Compound  Symmetry  System  Theory  Result
Ca2NI  P63/mmc  under an applied pressure of 1 GPa  r²SCAN  static dielectric constant 13
CaZn3Ge  P4mm  -  PBEsol  N(E) within ~0.2 eV of E_F 0.251 states/eV per atom; Hill-averaged shear modulus G_H 48.33 GPa; E_VRH 117.0 GPa; elastic tensor component C11 139.6 GPa; elastic tensor component C12 16.28 GPa; elastic tensor component C13 38.94 GPa